First-principles data

Crystal	Theory	Energy from the start [eV]
HfO2: polar orthorhombic HfO2 with 1 La and 1 Zr added, and 2 Hf and 1 O removed, in charge state −2, structure 1db9b6	PBEsol	-0.02
Si: silicon with 1 Ga added and 3 Si removed, structure 2bb3f2	PBEsol	-0.47
low quartz (SiO2) lacking 1 Si and incorporating an additional 1 C, 2 O and 1 H (defect charge +1, geometry 667674)	PBEsol	-1.10
GaN: the GaN(10−10) surface with 2 Cl and 1 H added, structure 031f64	PBEsol	2.22
SiC: 4H-SiC with 2 Al and 1 C added, and 3 Si removed, in charge state −2, structure 73a16c	PBEsol	0.11
MoTe2: monolayer MoTe2 with 3 Mo added, structure 429b9e	PBEsol	-1.43